Simulation summary

reaction Ru(chd)(CO)3* + O* → Ru(cyclo[CH2CHCHCHCHCH])(CO)3* + OH* on Ru(0001) precovered with 5.0 O per nm², 1.59 nm² cell, chd: 1,3-cyclohexadiene; RPBE//rev-vdW-DF2 (remark: the clean surface's cell may differ in width); coverage-induced shift of the transition-state energy from its clean-surface value, both relative to the gas phase 0.90 eV
elementary step N₂H₄* → NH₂NH* + H* on Mo(110) precovered with 1.7 cyclopentadienyl groups per nm², 1.75 nm² cell; r2SCAN+rVV10//rev-vdW-DF2 (remark: the same calculation in rev-vdW-DF2 missed its lab check on clean surfaces' barriers; the clean surface's cell may differ in width); coverage-induced shift of the transition-state energy from its clean-surface value, both relative to the gas phase 0.20 eV